PBEsol gives Bi₂Cu₄InNi₅ (space group Cm) (with the lattice vectors of Ni₅AgCu₄Bi₂) a density of states within about 0.4 eV of the Fermi level of 0.547 states/eV per atom.